DFT results

[DFT (PBEsol)] Hg3STe2 [Cmc21]: K0 = 47 GPa
[DFT (PBEsol)] Cu7In6 [R-3m], Zn substituting for In (16-fold site), 1 in 24: substitution energy E_sub = -0.19 eV